First-principles data

compound  system  functional  remark  number of orders of magnitude by which the uptake rate on bare Si exceeds that on HfO2 at 400 °C  number of orders of magnitude by which the uptake rate on bare Si exceeds that on HfO2 at 500 °C
bare Si(100) in the p(2×2) buckled-dimer reconstruction relative to OH-terminated amorphous HfO2 (6.7 groups/nm²)  initial uptake of methylsilane with no inhibitor, precursor supplied at 10 Pa  transition-state theory on HSE06-D3(BJ)//r2SCAN+rVV10 (no better than guessing on published processes)  r2SCAN+rVV10 missed its lab check on sticking probabilities; first steps on ideal surfaces, not a film's selectivity; one patch of a glass that a learned potential made; this approach missed its lab check on selectivity; uptake on bare Si may be too low  4.5  3.9